BaCuAs (barium copper arsenide) [No. 109], sulfur-on-arsenic substitution (S_As), 1 of 10 replaced by optB88-vdW → ΔE_sub -0.85 eV
TiW2 [I4/mmm], (001) surface, 14.2 Å film by MVS → WF 4.02 eV
Ti2Cu3Al [P63/mmc], (10-10) surface, 8.5 Å film by r²SCAN → near-Fermi-level density of states (DOS, window half-width ≈ 0.2 eV) 0.621 states/eV per atom, spin polarization ratio near the Fermi energy 14.95 %, maximum atom-resolved spin moment 1.224 μB
YIn3Ir4O14 [R-3m] by PBEsol → formation enthalpy -1.44 eV/atom
Sc2InN3 (scandium indium nitride) [No. 59], (001) face, 9.6 Å thick by LDA (remark: doubtful: it includes the strain energy of another functional's geometry) → specific surface energy 1.98 J/m^2
wurtz-stannite Cu2CdSiS4, antimony-on-cadmium substitution (Sb_Cd), 1 of 4 replaced by optB86b-vdW (remark: doubtful: it includes the strain energy of another functional's geometry) → ΔE_sub 2.22 eV
CuAl2O4 (copper aluminum oxide) [No. 141], iron-on-aluminum substitution (Fe_Al), 1 of 8 replaced by PBEsol → near-Fermi-level density of states (DOS, window half-width ≈ 0.4 eV) 0.505 states/eV per atom, spin polarization ratio near the Fermi energy -64.62 %, net magnetic moment of the simulation cell (spin only) 4.999 μB, maximum atom-resolved spin moment 1.730 μB
ordered Pd4Te0.5Se0.5 [No. 5] by PBEsol (remark: doubtful: the cell and its end members may not have kept one structure) → mixing enthalpy with respect to Fdd2 Pd4Te and Fdd2 Pd4Se -7.336 meV per atom
cubic Laves phase LaAl2 [No. 227], tin-on-aluminum substitution (Sn_Al), 1 of 32 replaced by r2SCAN-L (remark: doubtful: it includes the strain energy of another functional's geometry) → ΔE_sub -0.02 eV
ordered Ba0.5Sr0.5CuO4 [No. 1] by HSE06 → mean bond length at the Sr site for 6-fold coordination 2.592 Å
ordered InSe0.5S0.5 [No. 156], bromine-on-selenium substitution (Br_Se) (site 2 of 3), 1 of 9 replaced by PET-OMat-S (machine-learned potential) (remark: doubtful: it includes the strain energy of another functional's geometry) → ΔE_sub 0.21 eV
LaAg2Zn [R-3m], (11-20) surface, 11.4 Å film by HSE06 → near-Fermi-level density of states (DOS, window half-width ≈ 0.2 eV) 0.672 states/eV per atom
intermetallic SrAu2Cu(11-20) surface [No. 166], 11.1 Å thick by PET-OMat-S (machine-learned potential) → specific surface energy 0.74 J/m^2
Mn5FeCo6 [Cmmm] by r²SCAN → net magnetic moment μ 2.10 μ_B/atom
Na4UO5 (sodium uranium oxide) [No. 87] by HSE06 → calculated minimum direct band gap 4.279 eV
intermetallic Ti4Ir3 [No. 176], neutral interstitial carbon (C_i), supercell size: 28 atoms by r²SCAN → greatest distance moved by any host atom 0.052 Å
ordered Al0.75Ga0.25SI [No. 8] by LAK (remark: doubtful: it includes the strain energy of another functional's geometry) → formation enthalpy -1.06 eV/atom
intermetallic W5Cr(100) surface [No. 12], 9.3 Å thick by PBEsol+DMFT → calculated energy band gap 0.00 eV
intermetallic Mg5Y6Bi [No. 71], neutral bismuth on the magnesium site (Bi_Mg) (site 1 of 3), 24-atom cell, μi = μi(pure element) by LDA (remark: doubtful: it includes the strain energy of another functional's geometry) → formation enthalpy -1.61 eV
Pb4AsI5 [C2/m], (100) surface, 9.6 Å film by PET-MAD-S 1.6+D3(BJ) (machine-learned potential) → specific surface energy 0.17 J/m^2
Zr3AlN (zirconium aluminum nitride) [No. 63], hafnium-on-zirconium substitution (Hf_Zr) (14-fold site), 5.56% Hf doping by OFR2 → near-Fermi-level density of states (DOS, window half-width ≈ 0.4 eV) 0.587 states/eV per atom
pyrite PdN2(110) surface, 3.4 Å thick by HSE06 → CBM depth below vacuum 4.46 eV
Ca3SiO [No. 74], potassium-on-calcium substitution (K_Ca) (11-fold site), 1 of 18 replaced by r2SCAN+rVV10 → ΔE_sub 2.06 eV
YSi2 [P6/mmm], Na substituting for Si, 2.78% Na by BEEF-vdW → near-Fermi-level density of states (DOS, window half-width ≈ 0.4 eV) 0.516 states/eV per atom
intermetallic Zr3In [No. 139], neutral vacancy on the zirconium sublattice (V_Zr) (site 1 of 2), 36-site supercell, μ_Zr at the Zr-rich limit by PET-OMAD-S (machine-learned potential) → formation enthalpy 2.04 eV
intermetallic Ir3In7 [No. 229], neutral indium self-interstitial (In_i), supercell size: 40 atoms by LDA (VWN) (remark: doubtful) → net magnetic moment of the simulation cell (spin only) 0.000 μB, maximum atom-resolved spin moment 0.000 μB
intermetallic MgNbPd6 [No. 123], neutral magnesium on the niobium site (Mg_Nb), 32-atom cell, μi = μi(pure element) by r2SCAN+SOC (remark: doubtful: it includes the strain energy of another functional's geometry) → formation enthalpy 0.36 eV
CdZnO2 [R3m], neutral Zn-on-Cd antisite (site 2 of 2), 32-atom cell by HSE06 → calculated widest band gap in the vicinity of the Fermi level 1.364 eV, calculated electronic gap between occupied and empty levels 1.364 eV
CaCuP2 (calcium copper phosphide) [No. 63], (100) face, 10.2 Å thick by PBEsol → specific surface energy 0.96 J/m^2
Ge2N2O [No. 8] by HSE06 → calculated widest band gap in the vicinity of the Fermi level 4.450 eV, calculated electronic gap between occupied and empty levels 4.450 eV
ordered TiRhAs0.5P0.5 [No. 115] by PBEsol → Debye temperature from elastic wave velocities 394.4 K
Ag2VAsO6 [No. 2], germanium-on-arsenic substitution (Ge_As), 1 of 4 replaced by GAM (remark: doubtful: it includes the strain energy of another functional's geometry) → ΔE_sub 0.61 eV